H_i–Sc_Hf in HfZrO4 (space group #7) (net spin 1 μB at charge -1 and 0 μB at charge -2) was studied in HISS (remark: one charge is never the lowest (negative U); this method missed its lab check), where its (2-/1-) defect level above the top of the valence band equals 3.59 eV and its (2-/1-) defect level below the bottom of the conduction band equals 2.91 eV.
Within r2SCAN-D4//ωB97X-D3(BJ), the gas-phase protolysis MoHCp(CO)3 + CH3OH → Mo(CH3O)Cp(CO)3 + H2 (remark: the same calculation in ωB97M-V missed its lab check on transition metals' reaction enthalpies) is found to have a heat of reaction ΔH at 298 K of 51.4 kJ mol⁻¹.
Within r2SCAN+rVV10, the band of the Hf-O stretch of OH bonded to two Hf (mixed with the Hf-F stretch of F bonded to Hf and W; the higher in wavenumber of 2 such; one mode per cell) at the reacting site after the step O-H* + WF6 → O-WF5* + HF on hydroxylated (-111) surface of monoclinic HfO2 with 2.3 terminal OH/nm² and 2.3 bridging OH/nm² (1.3 nm² cell) (remark: not checked against measurements; other bonds also changed, which the equation doesn't show; the product may have lower forms; less sure, as it couples to atoms that were held) is found to have an infrared intensity I⊥ (per cell, field perpendicular to the surface plane) of 4.0 km/mol.
The band of the symmetric C-H stretch of CH3 bonded to Si (3 modes per cell) at the reacting site before the step O-SiMe3* + SiH2(NEt2)2 → O-SiH2(NEt2)* + SiMe3(NEt2) (earlier: SiMe3(NMe2) binds at O-H and loses NMe2 as HNMe2) on (101) surface of α-cristobalite SiO2 with 4.9 Q³ silanols/nm² (1.6 nm² cell) was studied in DFT (PBEsol) (remark: not checked against measurements; rough, from few k-points), where its infrared band strength per cell, summed over the two in-plane axes equals 6.8 km/mol.